With LAK on r2SCAN geometries, we obtain for an O atom (bonded to 3 In and 1 Zn; 3.14 Å from the defect) at an O vacancy holding one H (charge +1; as H on metal; the missing O was bonded to 2 In and 1 Zn; nearest metals In at 2.0 Å, In at 2.2 Å, Zn at 2.6 Å, Ga at 3.4 Å and Ga at 3.6 Å) in amorphous InGaZnO$_{4}$ (remark: such values missed their lab check; a learned potential made the glass; includes a lasting rearrangement of the glass) a C_Q(¹⁷O) of -0.89 MHz.